compound, space group, case, theory, remark, formation energy [eV/atom], experiment
Cu2Cd3Sn3O8, C2, -, SevenNet-0+D3(BJ) (machine-learned potential), doubtful: it relaxed to a cell whose proportions differ from the given one's by over 8%, -1.0, -
4H-silicon carbide, -, started as P63mc (form 1), PBE, -, -0.3, "formation enthalpy = -66.6 kJ/mol, or -0.345 eV/atom (4H)"
Sc2AlLaO6, "P3m1, #156", -, SevenNet-l3i5 (machine-learned potential), -, -3.0, -
Nb2AlC MAX phase, P63/mmc, -, PBEsol, -, -0.6, -
ZrReS4, P-6m2, -, PBE+D3(BJ), -, -0.9, -
triclinic copper tungstate, "P-1, #2", -, PBE, -, -1.6, formation enthalpy = -1105 kJ/mol (298 K)
Zn6P3As, "R-3m, #166", -, PBEsol, -, 0.0, -
PbNiTm, "Pnma, #62", -, PBE, -, -0.4, -
InScY2N4, "Pmmm, #47", -, PET-MAD-S 1.6 (machine-learned potential), -, -1.5, -
WNbO4, P-6m2, -, vdW-DF2, doubtful: it includes the strain energy of another functional's geometry, -2.3, -
Sr2TiSnO6, P4/mmm, -, r2SCAN, doubtful: it includes the strain energy of another functional's geometry, -3.0, -
CuAgN, "P-6m2, #187", -, PBE+D2, doubtful: it includes the strain energy of another functional's geometry, 0.6, -
ZrHfSi2O8, "Immm, #71", -, PBEsol, -, -3.0, -
Zr3HfO8, "Amm2, #38", -, PBEsol, doubtful: it includes the strain energy of another functional's geometry, -3.5, -
InMn2NaSe4, "I-42m, #121", -, PBE, -, -0.6, -
Sn2ZrO, "Cmmm, #65", -, AM05, doubtful: it includes the strain energy of another functional's geometry, -0.7, -
Sn3CaBa2O9, "Amm2, #38", -, LAK, doubtful: it includes the strain energy of another functional's geometry, -2.5, -
Zr2SrBaO6, "Amm2, #38", started as Cm, SevenNet-l3i5 (machine-learned potential), -, -3.2, -
In2Ag2SeTe3, "Amm2, #38", -, PBE+D3(BJ), doubtful: it includes the strain energy of another functional's geometry, -0.2, -
Ba2LaTaO6, P4/mmm, -, PBE, doubtful: it includes the strain energy of another functional's geometry, -2.8, -
Al3CoIr4, "P3m1, #156", -, PBEsol, -, -0.4, -
L12 ZnPt3, -, -, AM05, -, -0.3, -
PtHfSi, "F-43m, #216", -, r2SCAN, -, -1.1, -
NiCoRu, "P3m1, #156", -, PET-OMat-S (machine-learned potential), -, 0.2, -